free-standing ZrO2 slab (parent phase: antipolar orthorhombic Pbca, orientation: (001), cation layers: 6), each surface loses 2 O per 53 Å² cell and gains 2 F per O lost, hkl referred to a 10.1 × 5.3 × 5.1 Å cell / r2SCAN+rVV10 (remark: not checked against measurements) / surface formation energy (mean of both faces, relative to the crystal and free HF and H2O at 0 K): 0.12 J/m² / E_form referenced to monoclinic P21/c bulk and free molecular HF and H2O at 0 K: 53.4 meV per cation / E(parent bulk) − E(monoclinic P21/c bulk): 21.0 meV per cation / abs(E_vac(top face) − E_vac(bottom face)): 0.00 eV
free-standing Hf0.5Zr0.5O2 slab (parent phase: antipolar orthorhombic Pbca, orientation: (100), cation layers: 6), planes indexed in a 10.0 × 5.2 × 5.1 Å lattice, alternating hafnium and zirconium planes, oxygen adatoms bound as peroxide at 1 per 27 Å² on each face / r2SCAN+rVV10 (remark: not checked against measurements) / surface formation energy (mean of both faces, relative to the crystal and free O2 at 0 K): 2.25 J/m² / excess energy over the bulk monoclinic (P21/c) polymorph and free O2 molecules at 0 K: 642.9 meV per cation / E(parent bulk) − E(monoclinic P21/c bulk): 21.6 meV per cation / abs(E_vac(top face) − E_vac(bottom face)): 0.00 eV
freestanding HfO2 membrane with (010) faces and 6 cation layers, derived from the polar oIII polymorph (Pca2_1), 1 × 2 surface unit cell, both faces bare, polar direction [001] / LDA on r2SCAN+rVV10 geometries (remark: not checked against measurements; it may have no barrier to the lower form; only metastable) / surface formation energy (mean of both faces): 2.13 J/m² / energy with respect to the bulk monoclinic (P21/c) phase: 632.4 meV per cation / abs(E_vac(top face) − E_vac(bottom face)): 0.00 eV